Calculated properties

4H-SiC, defect pair of substitutional oxygen on the carbon site and substitutional scandium on the silicon site, 4H polytype, charge 0, spin 1/2, on the hexagonal site of C and the quasi-cubic site of Si, about C1 symmetry, nucleus: Si with 3 C at 1.86 to 1.87 Å, with the most spin; r²SCAN on HSE06 geometries (remark: the isotropic part lacks core polarization); isotropic ²⁹Si hyperfine parameter A_iso: -388 MHz; ²⁹Si anisotropic HFCC A_aniso (A∥ = A_iso + 2A_aniso): -59.9 MHz